Simulation summary

| Formula | Theory | Remark | Thermochemical threshold Eth(0 K) [eV] |
|---|---|---|---|
| gas-phase ion-pair formation e⁻ + Si(tBu)F2 → Si(tBu)F⁺ + F⁻ + e⁻ | B2GP-PLYP-D3(BJ)//ωB97X-D3(BJ) | not checked against measurements | 9.87 |
| the gas-phase ion-pair formation e⁻ + SnH2(C2H4) → SnH2⁻ + C2H4⁺ + e⁻ | B2GP-PLYP-D3(BJ)//ωB97X-D3(BJ) | not checked against measurements | 9.73 |